First-principles data

1. SrWNiAs2 (I-4m2): r²SCAN mean density of states in a window of roughly ±0.2 eV centred on EF 0.716 states/eV per atom, GH 24.64 GPa, VRH-averaged elastic modulus E 67.06 GPa, elastic stiffness constant C11 119.7 GPa, elastic stiffness constant C12 71.84 GPa, elastic stiffness constant C13 61.81 GPa
2. Sc6FeSe2 (P-62m): SCAN mean density of states in a window of roughly ±0.2 eV centred on EF 1.008 states/eV per atom
3. MoIr3Pt2 (C2/m): GGA-PBEsol mean density of states in a window of roughly ±0.2 eV centred on EF 0.873 states/eV per atom, GH 180.6 GPa, VRH-averaged elastic modulus E 460.3 GPa, ν_VRH 0.274, aggregate compressional wave velocity VP 5.349 km/s, shear sound speed (polycrystalline) 2.982 km/s
4. PdNb2Se6 (C2/m): r²SCAN mean density of states in a window of roughly ±0.2 eV centred on EF 0.152 states/eV per atom
5. MnRu2PtNi4 (P4/mmm), in the unit cell of MnCo2PtNi4: LDA mean density of states in a window of roughly ±0.2 eV centred on EF 1.396 states/eV per atom, near-EF spin polarization 11.31 %, max. atomic spin moment ms 1.494 μB
6. NiAg6 (I4/mmm): GGA-PBEsol (remark: doubtful: the average over energy may be far from the value at the Fermi level itself, and can even change the other way) mean density of states in a window of roughly ±0.2 eV centred on EF 0.440 states/eV per atom
7. Zr2Ti4GeAs2 (Amm2), at 1.5 GPa: LAK mean density of states in a window of roughly ±0.2 eV centred on EF 0.400 states/eV per atom
8. Ti5Al2C3 (R-3m): vdW-DF-cx mean density of states in a window of roughly ±0.2 eV centred on EF 0.344 states/eV per atom